Calculated properties

Compound  Case  Functional  Remark  Result
alpha-cristobalite SiO$_{2}$ (101) surface carrying 4.9 × 10¹⁴ single silanols/cm²  band of the rock of OH2 bonded to La (mixed with the wag of OH2 bonded to La; one mode per cell) at the reacting site after the step La-O-H* + Hf(NMe2)4 → La-O-Hf(NMe2)3* + HNMe2 (earlier: LaCp3 binds at O-H and loses Cp as CpH, then H2O replaces the grafted group's Cp with OH, releasing CpH (twice)), supercell cross-section 1.6 nm²  DFT-PBEsol  not checked against measurements; another conformer than in r2SCAN+rVV10; other bonds also changed, which the equation doesn't show; the product may have lower forms; rough, from few k-points  I$_{IR}$ per cell (in-plane, x + y) 60 km/mol
gaseous BCl2(dmae)  name: dichloro(2-dimethylaminoethoxy)borane  G0W0@ωB97X-D3(BJ)//ωB97X-D3(BJ)  not checked against measurements  IE of occupied level 25, numbered from the top with degenerate levels merged 31.9 eV
tetragonal SrTiO$_{3}$  Os$_{\mathrm{Ti}}$ center, charge +2, spin 1, about C1 symmetry, nucleus: O with 1 Os at 1.88 Å, 1 Ti at 2.12 Å and 2 Sr at 2.71 to 2.79 Å, 1.88 Å from the atom with the most spin, mean of 2 alike  r2SCAN on HSE06 geometries  some of the distortion may be the host's own; the sign means little, as η is near 1  eQV_zz/h at the ¹⁷O nucleus -2.72 MHz
reaction H2* + Cl* → HCl* + H* on Ni-terminated δ-Ni2Si(100) (axes b < a < c) precovered with 5.7 Cl per nm²  cell cross-section 1.05 nm^2  rev-vdW-DF2  -  breaking H–H bond length in the transition state 1.17 Å; H···Cl distance in the TS geometry (bond making) 1.53 Å; ν$_{imag}$ of the transition state (magnitude, slab frozen) 826 1/cm; q$_{Bader}$(ads) at the TS -0.34 e; ZPE difference between transition state and initial state -0.13 eV
gaseous BMe2(NMe3)  name: dimethyl(trimethylamine)boron  G0W0@ωB97X-D3(BJ)//ωB97X-D3(BJ)  not checked against measurements  IE of occupied level 7, numbered from the top with degenerate levels merged 13.3 eV; IE of occupied level 8, numbered from the top with degenerate levels merged 13.8 eV; IE of occupied level 9, numbered from the top with degenerate levels merged 14.1 eV; IE of occupied level 10, numbered from the top with degenerate levels merged 14.3 eV; IE of occupied level 11, numbered from the top with degenerate levels merged 15.1 eV; IE of occupied level 12, numbered from the top with degenerate levels merged 16.9 eV
acid hydrolysis of the Ge–O bond in Ge(OH)$_{3}$-OSiH$_{3}$ (a cluster model of SiGe oxide) with aqueous H$_{3}$O⁺  associative path, 1 extra explicit water, 1 M etchant  DLPNO-CCSD(T)/CBS//B3LYP-D4 plus ωB97M-V/SMD solvation  this method missed its lab check; with so few waters the separated reactants lie too high, so the etchant seems too reactive  Gibbs free energy of association of the separated reactants into the reactant complex at 25 °C 25.6 kJ/mol; free energy of intermediate 1 (adduct) at 25 °C with respect to the separated reactants 65.0 kJ/mol; Gibbs free energy change from the separated reactants to the second intermediate, an adduct, at 25 °C 48.0 kJ/mol; TS3 free energy vs. free reactants (H transfer with Ge-O bond rupture, 25 °C) 55.0 kJ/mol; G(product complex) − G(separated reactants) at 25 °C 40.0 kJ/mol
a-InGaZnO (In:Ga:Zn = 1:4:1)  O atom (bonded to 3 Ga; 3.73 Å from the defect) at an O vacancy holding one H (charge -1; as H on metal; the missing O was bonded to 1 In, 1 Ga and 1 Zn; nearest metals Zn at 2.2 Å, Ga at 2.2 Å, In at 2.5 Å, Ga at 2.8 Å and Zn at 3.1 Å)  DFT-r2SCAN  not checked against measurements; a learned potential made the glass; it may ionize in a larger cell; metals trap two of the electrons, and in HSE06 such forms are almost never as stable as charge +1; without the cell's charged background, about 0.2 eV higher per unit of positive charge; with the core hole its sign may differ  initial-state O 1s core-level binding energy shift relative to the O average in the defect-free film -0.04 eV; initial-state ΔBE(O 1s) vs. the same atom without the defect -0.02 eV
Hf(NEtMe)4 adsorbed on bare bixbyite Y2O3(111)  coverage 0.52 per nm², intact  ωB97M-V//r2SCAN+rVV10  not checked against measurements  E$_{ad}$ (negative values indicate attraction to the surface) -3.52 eV
heavily Cl-doped γ-InSe (R3m), [Cl] = 3.4×10²⁰ cm⁻³ (2% of Se sites)  layered bulk, periodic neutral impurities, site with 3 In neighbors in the layer's upper half (z), cell held at the host r2SCAN+rVV10 lattice, SOC neglected  r2SCAN on r2SCAN+rVV10 geometries  the same calculation in HSE06 missed its lab check  m$_{opt}$,∥c (undoped host, RBA, matched electron concentration) 0.295 m_0; free-carrier optical mass for light polarized perpendicular to c (rigid-band host, equal electron concentration) 0.325 m_0
Si$_{3}$H$_{8}$* scission to SiH$_{3}$SiHSiH$_{3}$* + H* on Si-terminated PtSi (011) (axis convention b < a < c) precovered by 6.3 Cl nm⁻²  cell cross-section 1.58 nm^2  rev-vdW-DF2  this method missed its lab check on clean surfaces' barriers; the surface itself rearranges  activation energy (E$_{a}$) relative to the adsorbed reactant state 0.76 eV; E$_{a}$,rev (from separately adsorbed products) 0.60 eV; transition-state energy referenced to the vapor-phase reactant 0.39 eV
SiH$_{3}$N(CH$_{3}$)$_{2}$* scission to SiH$_{2}$N(CH$_{3}$)$_{2}$* + H* on Si-terminated IrSi (011) (axis convention b < a < c) precovered by 19.1 Ir nm⁻²  cell cross-section 1.57 nm^2  harmonic transition-state theory on r2SCAN+rVV10//rev-vdW-DF2  the same calculation in rev-vdW-DF2 missed its lab check on clean surfaces' barriers; it may split as it lands; the saddle is mainly another motion than the bond's breaking; may be too fast, as any rise to the separated fragments isn't counted  decadic logarithm of the forward rate coefficient in s⁻¹ at 200 °C 11.9; decadic logarithm of the forward rate coefficient in s⁻¹ at 300 °C 11.9; decadic logarithm of the forward rate coefficient in s⁻¹ at 400 °C 12.0
tungsten film growth reaction W(CH$_{3}$)$_{6}$(g) + 6 H$_{2}$O(g) → W(s) + 6 CO(g) + 15 H$_{2}$(g)  -  ωB97M(2) with measured sublimation enthalpies  the same calculation in ωB97M-V missed its lab check  ΔH$_{rxn}$(298 K) 5.95 eV